DFT results

zinc-blende boron monophosphide (#216), Ti_i defect, charge +1, 3 unpaired electrons
functional: HSE06
diagonal element of the isotropic on-site force-constant matrix of Ti: 30.2 eV/Å²